r²SCAN gives chalcopyrite CuGaSe2 (I-42d, no. 122) (under +1.2% shear between [110] and [001]) a calculated Eg (direct) of 0.554 eV. As measured, unstrained CuGaSe2 (chalcopyrite, I-42d) has a band gap of 1.7 eV (direct). SCAN+rVV10 gives monoclinic BaBiO3 (C2/m, no. 12) (ε_[001] = -1.5%, uniaxial) a calculated Eg (direct) of 1.400 eV. rev-vdW-DF2 predicts that Ge3Cl2Br4 (P-3m1, no. 164) (ε_biax = +1.2% in the (0001) plane) has a calculated Eg (direct) of 2.249 eV. evGW@r2SCAN gives C4H4Cl2 (P-1, no. 2) (at 4.5 GPa) a calculated Eg (direct) of 4.894 eV. HSE gives RbN3 (R-3m, no. 166) a calculated Eg (direct) of 5.529 eV. HSE predicts that CaBi2ZrO6 (R3, no. 146) (at 8 GPa) has a calculated Eg (direct) of 4.399 eV and a median ħω of optical transitions of 8.068 eV. HSE gives BaSrNb4O12 (P2/m, no. 10) (ε_biax = +1.2% in the (100) plane) a calculated Eg (direct) of 4.484 eV. In the lab, unstrained Ba0.5Sr0.5Nb2O6 (alloy, P4bm) shows a smallest direct gap of 4.4 eV (photoelectrolysis quantum efficiency). HSE predicts that YScTl2Se4 (P2/m) has a calculated Eg (direct) of 1.622 eV. r2SCAN-L predicts that Cu2SO3 (P21/c, no. 14) has a calculated Eg (direct) of 1.838 eV. HSE06+D3 gives InGa3Te2Se2 (Cm, no. 8) a calculated Eg (direct) of 1.021 eV. HSE12s gives ZrMoWO8 (Cm) a calculated Eg (direct) of 4.473 eV. r2SCAN+D3(BJ) gives AsAlNSb (P3m1, no. 156) (remark: doubtful: the gap is so narrow that the bands may be crossed or inverted) a calculated Eg (direct) of 0.410 eV. HSE predicts that MgZn3W4Se16 (C2, no. 5) has a calculated Eg (direct) of 0.530 eV. HSE predicts that PbSnS2 (Amm2, no. 38) (ε_biax = -0.5% in the (001) plane) has a calculated Eg (direct) of 1.302 eV. DD-PBE0 gives Ag2POF5 (Imm2, no. 44) (using the Ag2AsOF5 cell parameters) a calculated Eg (direct) of 6.468 eV. PBE0 predicts that NaBrF6 (R-3m, no. 166) has a calculated Eg (direct) of 5.500 eV.